Simulation summary

Calculations on SrLaPd2As2 [P-3m1] with r2SCAN meta-GGA yield a real permittivity ε′ at 633 nm of 4.1 and an absorptive part ε_2 of the complex permittivity for 633 nm light of 8.9.
Calculations on B6LaW2 [Immm, orthorhombic] with r2SCAN meta-GGA yield an unscreened Drude plasma energy of 4.62 eV, a minimum principal-axis bare plasma energy ħω_p,min of 4.45 eV, a position of the lowest plasmon resonance of 20.26 eV, a localised surface plasmon Q factor (−ε_1/ε_2) for 633 nm light of 0.06, a solar energy absorption of an opaque layer of 43 % and a visible light transmittance of a 10 nm film of 29 %.
With r2SCAN meta-GGA, we obtain for Ce2WN4 [I4/mmm] a free-carrier plasma frequency of 1.59 eV, an rms electron group velocity at E_F of 1.45 ×10⁵ m/s, a ρλ of 40.5 ×10⁻¹⁶ Ω m², a minimum unscreened plasma frequency of 1.53 eV, a maximum plasma energy ħω_p of 1.70 eV and a ρλ product along the best axis of 36.4 ×10⁻¹⁶ Ω m².
Calculations on Ba2HoReO6 [Fm-3m] with r2SCAN meta-GGA yield a free-carrier plasma frequency of 1.66 eV, an rms electron group velocity at E_F of 1.96 ×10⁵ m/s and a ρλ of 35.9 ×10⁻¹⁶ Ω m².
Calculations on Cl7CsK2Sr2 [C2/m, monoclinic] with r²SCAN+rVV10 yield an average electron effective mass of 0.48 m0.
Calculations on AgCl6MoTl2 [R-3m, rhombohedral] with r²SCAN+U+rVV10 yield a net magnetic moment μ of 0.00 Bohr magnetons per atom.
With r2SCAN meta-GGA, we obtain for Fe3SiZr2 [P63/mmc, hexagonal] a L* (CIELAB colour) of 80, a CIELAB a* (+ red, − green) of 1, a color parameter b* of 2 and a C* value in CIELAB color space of 3.
Calculations on Cu8GaZn2 [C2/m, monoclinic] with r2SCAN meta-GGA yield an absorptive part of the interband relative permittivity at 3 eV of 9.6 and an absorptive part of the interband relative permittivity at 5 eV of 6.2.
With r²SCAN shifted to the HSE06 gap, we obtain for O4Sr2Tc [I4/mmm, tetragonal] a threshold energy for direct absorption of 1 per micrometer of 3.37 eV, a calculated energy difference ΔE (absorption onset minus band gap) of 0.57 eV, a threshold energy for direct absorption of 10 per micrometer of 3.45 eV, a direct-transition absorption coefficient α(589 nm) of 0.00 per μm and an ideal solar cell efficiency for a 0.5 μm thick absorber with direct absorption only of 1.6 %.
With r²SCAN+U, we obtain for FeMg2Na3O6 [C2/m, monoclinic] an electron DOS mass m_de of 3.2 m0, an effective density of states at the conduction band edge at 300 K of 1.5e+20 cm⁻³, an energy separation to the next conduction band of the same spin of 0.16 eV, an absolute energy difference between the majority- and minority-spin conduction band edges of 0.77 eV, a hole mass of 3.1 m0 and a m_h* (DOS) of 3.9 m0.
With r2SCAN meta-GGA, we obtain for BaScZn2 [P4/mmm, tetragonal] a Sc NQCC (absolute value) of 18.9 MHz, a highest pure quadrupole resonance frequency of scandium of 4.06 MHz, a principal EFG component V_zz at the Zn site of -2.28 ×10²¹ V/m², a η of the EFG at Zn of 0.00, a Zn NQCC (absolute value) of 6.73 MHz and a highest pure quadrupole resonance frequency of zinc of 2.02 MHz.
Calculations on La2MgO6Ru [R-3, rhombohedral] with r2SCAN meta-GGA yield an energy above the convex hull of 7 meV per atom, an E_coh per atom of 6.16 eV per atom and a ρ of 6.77 g/cm3.